Simulation summary

Within DFT-r2SCAN, the (001) RuInO$_{4}$ surface (P2/c, No. 13) (10.4 Å thick) (remark: not the ground state) is found to have a surface energy of 1.46 J/m².

the (001) RuCo$_{2}$Ni$_{2}$ surface (C2/m, No. 12) (10.6 Å thick) was studied in DFT-PBEsol, where its work function equals 4.31 eV.

A15 V$_{3}$Al was studied in DFT (LDA), where its density of states within about 0.4 eV of the Fermi level equals 1.501 states/eV per atom and its largest spin moment on one atom equals 0.000 μB.

Al$_{2}$SnBr$_{6}$ (R3, No. 146) was studied in DFT (LDA) (remark: doubtful: it includes the strain energy of another functional's geometry), where its energy of formation equals -1.11 eV per atom.

Within PET-OMAD-S (machine-learned potential), a neutral Al vacancy (V$_\text{Al}$) (site 3 of 3) in AgAl$_{5}$ (P4/mmm, No. 123) (Al-rich environment, 24 atoms per supercell) is found to have a defect formation energy of 0.69 eV.

A Ga atom occupying a Ge lattice site (Ga$_\text{Ge}$) in BaAg$_{2}$Ge$_{2}$ (I4/mmm, No. 139) (doped with 10% gallium) was studied in DFT-r2SCAN, where its lattice constant a equals 4.639 Å, its lattice constant c equals 10.69 Å, its mean distance from the doped site to its 5 nearest neighbours equals 2.658 Å and its change in volume per atom equals 0.073 %.

Within r2SCAN+rVV10, a S atom occupying a P lattice site (S$_\text{P}$) in chalcopyrite CdGeP$_{2}$ (I-42d, No. 122) (1 in every 16 substituted) is found to have a substitution energy of 0.20 eV.

V$_{2}$Ru (P-3m1, No. 164) was studied in DFT-PBEsol, where its lowest optical phonon at the zone centre (negative if imaginary) equals 205.5 cm⁻¹.

Ni substituting for Si in Hf5Si3 (P63/mcm) (1 in 12) was studied in DFT-r2SCAN, where its lattice constant a equals 7.844 Å, its lattice constant c equals 5.505 Å, its mean distance from the doped site to its 11 nearest neighbours equals 2.863 Å and its change in volume per atom equals -0.094 %.

Zn substituting for Al (site 2 of 3) in Ga2Al3PAs4 (R3m) (1 in 21) was studied in vdW-DF-cx, where its calculated widest gap near the Fermi level equals 1.075 eV and its calculated gap between filled and empty levels equals 0.000 eV.

A neutral Co-on-Ni antisite (Co$_\text{Ni}$) in Co$_{2}$NiAl$_{3}$ (P3m1, No. 156) (supercell of 54 atoms) was studied in DFT-r2SCAN, where its density of states within about 0.4 eV of the Fermi level equals 0.592 states/eV per atom and its spin polarisation near the Fermi level equals -42.95 %.

Within SevenNet-l3i5 (machine-learned potential), a Sn atom occupying a Ge lattice site (Sn$_\text{Ge}$) in Mn$_{3}$GeC (Pm-3m, No. 221) (1 in every 7 substituted) is found to have a substitution energy of -0.02 eV.

The (11-20) surface of Sc4Au2CuGa (R-3m) (9.4 Å film) was studied in DFT-r2SCAN, where its work function equals 3.71 eV.

Within DFT-HSE06, the (100) surface of AcOBr (P4/nmm) (10.7 Å film) is found to have a surface energy of 0.65 J/m².

Within DFT-PBEsol, a neutral Ti vacancy (site 2 of 3) in Ti7MoC4 (R3m) (24-atom cell) is found to have a density of states within about 0.4 eV of the Fermi level of 0.587 states/eV per atom.

Within mBJ, Na$_{10}$AsPO$_{8}$Te$_{2}$ (P-4m2, No. 115) (remark: doubtful) is found to have a hole mass (harmonic mean over directions) of 3.106 m_e.

Within DFT-HSE06, a neutral As vacancy (site 4 of 4) in Ga8PAs4Sb3 (Cm) (32-atom cell) is found to have a calculated gap between filled and empty levels of 0.000 eV.

SrBi$_{2}$ZrO$_{6}$ (R3, No. 146) was studied in DFT-HSE06, where its calculated widest gap near the Fermi level equals 4.323 eV and its calculated gap between filled and empty levels equals 4.323 eV.

ZrTiPd2 (P4/mmm) was studied in DFT (LDA), where its density of states within about 0.2 eV of the Fermi level equals 0.939 states/eV per atom and its mean Fermi velocity equals 3.658 10⁵ m/s.

Within DFT (LDA), ScSbO$_{4}$ (P2$_{1}$/c, No. 14) (remark: doubtful: it includes the strain energy of another functional's geometry) is found to have an energy of formation of -2.73 eV per atom.

Within DFT (LDA), Hg substituting for Cd (4-fold site) in Cd2OS (Pnma) (1 in 16) is found to have a calculated gap between filled and empty levels of 0.000 eV.

Within PBEsol+D3(BJ), a 2D sheet of InGaSSe (P3m1, No. 156) (4-layer) is found to have a hole mass (harmonic mean over directions) of 3.052 m_e.

HfTiSe$_{2}$Te$_{2}$ (Cm, No. 8) was studied in r2SCAN+D3(BJ), where its volume equals 26.5 Å³ per atom.

A slab model of the (0001) surface of InSn$_{3}$ (thickness of about 11 Å, with substitution of the outermost In by Pb) was studied in DFT-HSE06, where its calculated band gap equals 0.00 eV.

the (100) AgZn$_{2}$GaO$_{4}$ surface (I-42m, No. 121) (7.2 Å thick) was studied in HISS, where its calculated smallest direct gap equals 2.926 eV.

Within DFT-r2SCAN, a Li atom occupying a Pd lattice site (Li$_\text{Pd}$) in MgPd$_{2}$Ag (P4/mmm, No. 123) (1 in every 16 substituted) is found to have a lattice constant a of 4.138 Å, a lattice constant c of 3.688 Å, a mean distance from the doped site to its 12 nearest neighbours of 2.826 Å and a change in volume per atom of -0.105 %.

Within TASK, a P atom occupying a S lattice site (P$_\text{S}$) in Cd$_{4}$MnS$_{4}$Se (I-4, No. 82) (doped with 8.33% phosphorus) is found to have a net spin moment of the cell of 14 μB and a largest spin moment on one atom of 4.421 μB.

Within r2SCAN+D3(BJ), a sheet of Zr2TaS6 (C2/m) (2 layers) is found to have a calculated band gap of 0.00 eV.

Within DFT-PBEsol, a slab model of the (010) surface of Ru$_{2}$CuAl$_{3}$ (t$_{film}$ ≈ 12 Å, surface ∥ parent {110}_cubic, outermost Ru → Ir) is found to have a work function of 4.68 eV.

Within DFT-r2SCAN, In$_{3}$AlAs$_{4}$ (P-4m2, No. 115) is found to have a lattice constant a of 4.239 Å and a lattice constant c of 12.00 Å.

the (001) VCr$_{3}$ surface (Cmcm, No. 63) (8.1 Å thick) was studied in DFT-PBEsol, where its surface energy equals 3.46 J/m².

A Cu atom occupying a Ni lattice site (Cu$_\text{Ni}$) in Hf$_{2}$Ni (I4/mcm, No. 140) (doped with 25% copper) was studied in DFT-HSE06 (remark: doubtful: the average over energy may be far from the value at the Fermi level itself, and can even change the other way), where its density of states within about 0.4 eV of the Fermi level equals 0.687 states/eV per atom.